Calculated properties

Ca2MoN3 (space group P-1, #2)
functional: r2SCAN+rVV10
net magnetic moment μ: 0.00 Bohr magnetons per atom

B1 strontium monotelluride
functional: HSE06, on the structure from r2SCAN+rVV10, of the electrons alone, at long wavelengths
Δn (HSE06): 0.000
n_HSE06: 2.306
experiment: refractive index 2.408 (at 589 nm)

RaHBr (space group P-6m2, #187)
functional: r2SCAN
net magnetic moment μ: 0.00 Bohr magnetons per atom

sodium magnesium trifluoride (NaMgF3) (space group R3c, #161)
functional: r2SCAN
hydrostatic piezoelectric coefficient dh: 5.9 pC/N
lowest principal piezoelectric d coefficient (E ∥ polar axis): -5.1 pC/N
largest shear component of the piezoelectric tensor dij: 16.4 pC/N
maximum thickness-shear mode (TSM) coupling k²: 10.6 %